rev-vdW-DF2 run on CHCHN adsorbed on Al/Ni-terminated NiAl(110) finished: C-N bond length within the adsorbate = 1.38 Å
r2SCAN+rVV10 run on Ru(0001)-(2×2)-O surface (0.25 ML, hcp sites), reaction Pt(MeCp)Me3 → C9H15Pt* + H* (dissociative adsorption), A = 1.01 nm² per surface cell (remark: not checked against measurements) finished: adsorption energy before reaction (negative if bound) = -1.27 eV, reaction energy (from the separated reactants to the product) = -0.53 eV, reaction energy (from the separated reactants to the product, at the best site found) = -0.86 eV
rev-vdW-DF2 run on solid Mo(C5H12N2S)2(CO)4 (C5H12N2S has SMILES CN(C)C(=S)N(C)C), molecular solid, space group: P-1, formula units per primitive cell: 2 finished: density = 1.541 g/cm³
r2SCAN+rVV10 with HSE06 band edges run on aluminum antimonide, F interstitial defect (remark: a lower state may be missing; spin-orbit coupling matters here, and is left out) finished: transition level above valence band (+1/-1) = 0.27 eV, transition level below conduction band (+1/-1) = 1.49 eV
LAK on r2SCAN geometries run on amorphous In-Ga-Zn-O (In:Ga:Zn = 4:1:1), O atom (neighbours Ga at 1.95 Å (which has 4 O), Zn at 1.99 Å (4 O), In at 2.22 Å (4 O), In at 2.27 Å (6 O); 2.79 Å from the defect) at an O vacancy (charge +1; the missing O was bonded to 4 In; nearest metals In at 1.8 Å, In at 2.1 Å, In at 2.2 Å, In at 2.6 Å and In at 3.6 Å) (remark: not checked against measurements; a learned potential made the glass; this form is never the stable one in HSE06) finished: isotropic ¹⁷O hyperfine coupling = -62.4 MHz, principal ¹⁷O hyperfine value (smallest in size) = -49.4 MHz, principal ¹⁷O hyperfine value (middle in size) = -49.6 MHz, principal ¹⁷O hyperfine value (largest in size) = -88.2 MHz
PBE0-D3(BJ)//ωB97X-D3(BJ) run on gaseous TaF5(PMe3), name: pentafluoro(trimethylphosphine)tantalum (remark: not checked against measurements) finished: vertical ionization energy = 10.08 eV, adiabatic ionization energy (the cation is in loosely held pieces) = 8.56 eV, adiabatic electron affinity = 0.54 eV, anion vertical detachment energy = 1.32 eV
r2SCAN-D4//ωB97X-D3(BJ) run on gas-phase dissociative ionization e⁻ + Mo(iPr)F5 → Mo(iPr)F4⁺ (as loosely held pieces) + F + 2 e⁻ (remark: not checked against measurements; a ground state's spin is unsure; DFT may falsely share the charge between the ion's pieces) finished: thermochemical threshold energy at 0 K = 12.58 eV
r2SCAN+rVV10 run on Mo(CO)6 adsorbed on bare W(110), coverage 0.88 per nm², intact (remark: at best metastable, as a reacted form is lower in r2SCAN+rVV10) finished: net Bader charge on the adsorbate = -3.40 e, work function change on adsorption = -0.09 eV
transition-state theory on optB88-vdW//r2SCAN+rVV10 run on clean (111) surface of copper, reaction [C2H5O]* + Hf(OtBu)4 → OtBu* + [C2H5O]Hf(OtBu)3 (Hf(OtBu)4 = tetrakis(tert-butoxo)hafnium) at a full inhibitor layer of ethanol (bound by EtOH → C2H5O* + ½ H2; 4.7 per nm²), less one molecule per cell,, 10 Pa gas pressure, 1.48 nm² cell (remark: not checked against measurements; with estimated vibrations) finished: Arrhenius activation energy of desorption of the gaseous product (250 °C) = 1.36 eV, log10 of the rate constant of desorption of the gaseous product in s⁻¹ (250 °C) = 5.9
r2SCAN meta-GGA run on H_O in a-InZnO (In:Zn = 1:3), q = -1, d(H–Zn) = 1.67 Å, 1.74 Å, d_min(H···O) = 2.51 Å (remark: a learned potential made the glass; this method's wavenumbers just missed their lab check) finished: highest harmonic wavenumber of H = 1473 cm-1, Bader charge of H = -0.46 e
optB88-vdW//rev-vdW-DF2 run on SiHCl2 adsorbed on C54-TiSi2(111) with Si termination (remark: the same calculation in rev-vdW-DF2 missed its lab check) finished: formation energy (against HCl(g), SiH4(g) and H2(g)) = -2.34 eV
optB88-vdW//rev-vdW-DF2 run on reaction Rh(CH2CHCHCH2)(Cp)* + O* → Rh(cyclo[CCHCHCHCH])(CH2CHCHCH2)* + OH* on Rh(111) (remark: the same calculation in rev-vdW-DF2 missed its lab check) finished: activation barrier from the separately adsorbed reactants = 1.28 eV
r2SCAN meta-GGA run on a-InGaZnO4 (cooling rate 3 K/ps), In atom (bonded to 5 O; 2.57 Å from the defect) at interstitial H (charge -1; as a hydroxyl; nearest metals In at 2.5 Å, Zn at 2.6 Å, In at 2.6 Å, Ga at 2.8 Å and Zn at 2.8 Å) (remark: such values missed their lab check, which had only other elements; a learned potential made the glass; it may ionize in a larger cell; metals trap two of the electrons, and in HSE06 such forms are almost never as stable as charge +1) finished: quadrupole coupling C_Q of ¹¹⁵In = 85 MHz, field-gradient asymmetry η = 0.45
optB88-vdW//rev-vdW-DF2 run on SiI* + H* → HI* + Si* on an Si-terminated Mo3Si(110) slab (remark: the same calculation in rev-vdW-DF2 missed its lab check; the path may rise further; only an estimate, as no saddle converged) finished: activation barrier from the separately adsorbed reactants = 1.32 eV
HSE06 hybrid DFT run on self-trapped holes (a peroxide at charge +2) in amorphous In-Ga-Zn oxide (In:Ga:Zn = 5:1:3), on atoms within a few Å of an O site at the top of the valence band, originally bonded to Zn at 1.89 Å, In at 2.07 Å, In at 2.24 Å, In at 2.24 Å, Fermi level at the conduction band minimum, against the perfect film (remark: a learned potential made the glass; not checked against measurements, and a related check on crystals missed; a single hole may be bound too weakly; one site in one model) finished: formation energy (charge +1) = 1.51 eV
PBE0-D3(BJ)/SMD//B3LYP-D4 with no outer waters run on reaction [Ir(H2O)6]³⁺ + NH2OH ⇌ [Ir(NH2OH)(H2O)5]³⁺ + H2O in aqueous solution, ligand, in any protonation state: hydroxylamine (remark: the same calculation in ωB97M-V/SMD missed its lab check; the method's mean absolute error on like measurements is 8.8 log units) finished: log10 of the binding constant at 25 °C = 13.8
r2SCAN meta-GGA run on B-Ta2O5 (C2/c), Rh on Ta's site finished: Bader charge of the Rh atom (defect charge +4) = 2.18 e, Bader charge of the Rh atom (defect charge +3) = 2.06 e, Bader charge of the Rh atom (defect charge +2) = 2.05 e, Bader charge of the Rh atom (defect charge +1) = 2.02 e, Bader charge of the Rh atom (defect charge 0) = 1.91 e, Bader charge of the Rh atom (defect charge -1) = 1.76 e
ωB97X-D3(BJ) run on gaseous Zr(OEt)3⁺, singlet, cation of: triethoxozirconium finished: zero-point energy = 5.787 eV
LAK + Boltzmann transport with a constant relaxation time run on cubic PdSbTe (P213), DFT-r2SCAN optimised crystal structure (remark: the same calculation in r2SCAN missed its lab check on Hall coefficients for a constant mean free path; the mean Hall coefficient's sign depends on the scattering that is assumed) finished: ordinary weak-field Hall coefficient at 295 K (negative if electron-like) = -2.46 ×10⁻¹⁰ m³/C
HSE06 ΔSCF on r2SCAN geometries run on rhombohedral perovskite lanthanum aluminate, Mg incorporated on the Al sublattice, charge -1, atom: Al with 6 O at 1.84 to 1.92 Å, 3.8 Å from the defect (remark: such values missed their lab check, which had only other elements) finished: core-level Al 2p binding-energy shift (relative to the perfect crystal) = -0.26 eV
B2GP-PLYP-D3(BJ)//ωB97X-D3(BJ) run on Ga⁻ formation via the gas-phase ion-pair process Ga(OH2) + e → Ga⁻ + H2O⁺ + e (remark: not checked against measurements; an atom's spin-orbit lowering may be too small) finished: thermochemical threshold energy at 0 K = 12.49 eV
HSE06 hybrid DFT run on 4H-silicon carbide (P63mc), Ca incorporated on the Si sublattice, most favourable atomic arrangement for each defect charge (remark: not checked against measurements) finished: lowest principal value of the elastic dipole (positive if it expands the crystal) (charge -1, Fermi level at the valence band top) = 18.6 eV, middle principal value of the elastic dipole (positive if it expands the crystal) (charge -1, Fermi level at the valence band top) = 21.0 eV, highest principal value of the elastic dipole (positive if it expands the crystal) (charge -1, Fermi level at the valence band top) = 21.4 eV
HSE06 on r2SCAN geometries run on amorphous InZnO_x (In/Zn = 5/1), In atom (bonded to 6 O; to 5 O without the defect; 3.98 Å from the defect) at interstitial H (charge -1; as H on metal; nearest metals In at 1.9 Å, In at 1.9 Å, In at 2.1 Å, In at 3.0 Å and In at 3.2 Å) (remark: such values missed their lab check, which had only other elements; a learned potential made the glass; usually not the lowest form at this charge) finished: quadrupole coupling C_Q of ¹¹⁵In = 254 MHz
rev-vdW-DF2 run on pristine (110) facet of Ta, ordered monolayer of the phosphonic acid C6H7O3P (R-PO(OH)2 → RPO3H* + ½ H2, R = phenyl), 3.72 molecules/nm², 2 per cell finished: mean number of bonds to the surface = 3 per molecule, mean bond length from the molecule's O to the surface's Ta = 2.25 Å
r2SCAN+rVV10 run on NH2/H-terminated AlN(10-10) (one NH2 on each surface Al, one H on each surface N), band of the C-H stretch of CH3 bonded to N (the highest in wavenumber of 3 such; one mode per cell) at the reacting site after the step N-H* + Hf(NEtMe)4 → N-Hf(NEtMe)3* + HNEtMe, in-plane cell area of 0.9 nm² (remark: not checked against measurements; noisy force constants; the product may have lower forms) finished: infrared intensity (per cell, field normal to the surface) = 1.9 km/mol
HSE06 on r2SCAN geometries run on amorphous In-Ga-Zn-O (In:Ga:Zn = 1:2:1), O atom (bonded to 1 In, 1 Ga and 1 Zn at 1.82 to 2.12 Å), pristine structure from quench run 1 (remark: such values missed their lab check; a learned potential made the glass) finished: quadrupole coupling C_Q of ¹⁷O = 4.77 MHz
r2SCAN+rVV10 run on amorphous Si3N4 with 4.3 NH2 and 4.3 NH per nm², reaction N-H* + HfI4 → N-HfI3* + HI at a full inhibitor layer of acetic acid (bound by AcOH + NH2* → C2H3O2* + NH3; 4.3 per nm²), less one molecule per cell,, 1.16 nm² cell (remark: not checked against measurements; its edge-sharing tetrahedra may be unusually reactive; one patch of a glass that a learned potential made; the slab has a lower form) finished: transition-state energy (relative to the separated reactants) = -0.14 eV, activation barrier (from the adsorbed state) = 1.70 eV, shift of the transition-state energy by the inhibitor (inhibited less uninhibited surface, each at its best site) = 1.20 eV, reaction energy (from the separated reactants to the separated products) = -0.59 eV
r2SCAN+rVV10 run on one In atom on free-standing monolayer h-BN with a single B vacancy whose 3 rim atoms are replaced by O, where it lands, in a periodic sheet of 71 atoms finished: highest filled level relative to the vacuum (on the atom's side) = -2.72 eV, lowest empty level relative to the vacuum (on the atom's side) = -2.06 eV
harmonic transition-state theory on RPBE//rev-vdW-DF2 run on cyclo[C(CH2)CHCHCHCH]* + O* → cyclo[C(CH2)CCHCHCH]* + OH* on Pt(111) finished: log10 of the forward rate constant in s⁻¹ (200 °C, per site at unit coverages) = -1.6, log10 of the forward rate constant in s⁻¹ (300 °C, per site at unit coverages) = 0.9, log10 of the forward rate constant in s⁻¹ (400 °C, per site at unit coverages) = 2.8, log10 of the backward rate constant in s⁻¹ (300 °C, per site at unit coverages) = 8.0
RPBE//rev-vdW-DF2 run on layer of CH3O adsorbed on the scandium/silicon-terminated (010) facet of ScSi (indexed with c < a < b), in-plane cell area 1.16 nm² (remark: not checked against measurements; the surface itself rearranges; the program warned about an electronic state; may be far too high, as forms that rebuild the surface were set aside) finished: mean formation energy per adsorbate (10.3 per nm², against CH4(g), H2O(g) and H2(g)) = 0.62 eV, mean formation energy per adsorbate (12.0 per nm², against CH4(g), H2O(g) and H2(g)) = 0.99 eV
RPBE//rev-vdW-DF2 run on Ni(PF3)* dissociation to Ni* + PF3* over Si-terminated NiSi2(111) (remark: the top lies below the separated reactants or products) finished: activation barrier from the adsorbed reactant = 1.03 eV
HSE06 + transition-state theory with a kT/h prefactor run on regular Al-O bond near the interface of Al2O3 on cation-terminated In0.5Ga0.5As(001), 1.3 Å into the amorphous Al2O3 from interface 1, the upper cation-terminated (001) face of In0.5Ga0.5As against Al2O3, total charge 0, reaction: among the atoms of Al-O + H2, a step that breaks Ga-O, O-Al, O-Al and H-H and forms Ga-H, In-O and O-H (remark: one path at one site in one model; a more direct path may be much lower; the start differs between HSE06 and r2SCAN; not checked against measurements) finished: log10 of the zero-point-corrected forward rate per second (at 125 °C) = -15.2, log10 of the zero-point-corrected forward rate per second (at 400 °C) = -3.5